FePt₉Zn₂ (P4/mmm) was studied in r2SCAN (remark: metallic, and in good metals electrons carry most of the heat), where its bulk over shear modulus equals 2.93, its longitudinal sound speed equals 4.37 km/s, its transverse sound speed equals 2.12 km/s, its mean sound speed equals 2.38 km/s, its Debye temperature equals 289 K and its minimum lattice thermal conductivity equals 0.80 W/(m K). Within HSE06, Co₆F₁₁O (Amm2) is found to have a sizes of the largest moments within atomic spheres (Co) of 2.88 μB and a sizes of the largest moments within atomic spheres (O) of 0.34 μB. Within r2SCAN, Y3Pd5Ag (P63/mcm) is found to have a mean Bader basin volume (Y) of 14.2 Å³, a mean Bader basin volume (Pd) of 22.4 Å³ and a mean Bader basin volume (Ag) of 19.7 Å³. Within r2SCAN, Ag₈InSn₂ (C2/m) is found to have a field gradient Vzz (In) of 16.9 ×10²¹ V/m², a field gradient's asymmetry (In) of 0.87, a quadrupole coupling size (In) of 315 MHz, a highest NQR line (In) of 49.2 MHz, a field gradient Vzz (Sn) of 19.3 ×10²¹ V/m² and a field gradient's asymmetry (Sn) of 0.16. AsCaSn (P4/nmm) was studied in r2SCAN+rVV10 (remark: metallic, and in good metals electrons carry most of the heat), where its bulk over shear modulus equals 1.70, its longitudinal sound speed equals 4.24 km/s, its transverse sound speed equals 2.44 km/s, its mean sound speed equals 2.71 km/s, its Debye temperature equals 270 K and its minimum lattice thermal conductivity equals 0.57 W/(m K). Within r2SCAN, Sn-119 Mossbauer data on B₂NiO₆Sn (R3̄) is found to have an isomer shift against CaSnO3 or SnO2 (Sn) of 0.04 mm/s, a quadrupole splitting (Sn) of 0.22 mm/s, a field gradient Vzz (Sn) of -2.69 ×10²¹ V/m² and a field gradient's asymmetry (Sn) of 0.00. CoFeMn₁₄ (P4/mmm) was studied in r2SCAN, where its nearest neighbours (Mn–Co) equals 2.62 Å, its nearest neighbours (Mn–Fe) equals 2.62 Å and its nearest neighbours (Mn–Mn) equals 2.62 Å. Zr2MnAu (P4/mmm) was studied in r2SCAN, where its width of hyperbolic range equals 0.00 eV and its mean interband ε2 from 800 to 2500 nm equals 30. Within r2SCAN, Mg3Co2Ga (Fd-3m) is found to have a mean Bader basin volume (Mg) of 7.6 Å³, a mean Bader basin volume (Co) of 27.2 Å³ and a mean Bader basin volume (Ga) of 18.2 Å³. Fe₆NiPt₅ (Immm) was studied in r2SCAN, where its magnetisation equals 1.54 T and its spin polarisation at Fermi level equals -55 %. K₂PaSe₄Sr (P2/m) was studied in r2SCAN+rVV10, where its mean Bader charge (K) equals 0.80 e, its mean Bader charge (Sr) equals 1.49 e, its mean Bader charge (Pa) equals 2.12 e and its mean Bader charge (Se) equals -1.31 e. Al₃Hf₃Rh₂ (P6̄2m) was studied in r2SCAN, where its mean Bader basin volume (Hf) equals 14.3 Å³, its mean Bader basin volume (Rh) equals 22.9 Å³ and its mean Bader basin volume (Al) equals 18.3 Å³.